First-principles data

We ran GGA-PBE on ZrHfH4 (C2/m) and found that its volume per atom is 8.9 Å3/atom. When FeMnIn2O6 (P-6m2) (+3.38% shear, axes [0001] and [1-100]) is calculated with GGA-PBE, the largest atomic spin magnetic moment is 3.942 μ_B, the strain energy is 3.309 meV atom⁻¹ and the τ is 2.577 GPa. When Ta3LaPb3O12 (R3m) (+2% uniaxial strain parallel to [0001]) is calculated with PET-OMAD-S+D3(BJ) (machine-learned potential), the volume per atom is 13.2 Å3/atom. When Pt2Ge (P63/mmc) (under 1.5 GPa pressure) is calculated with GGA-PBEsol, the unit-cell edge length a is 4.193 Å, the c lattice constant is 5.959 Å, the crystal density is 16.94 g/cm^3, the average nearest-neighbor distance is 2.561 Å, the shortest Ge–neighbor distance in the first coordination shell is 2.421 Å and the first-shell Ge bond distance (max.) is 2.421 Å.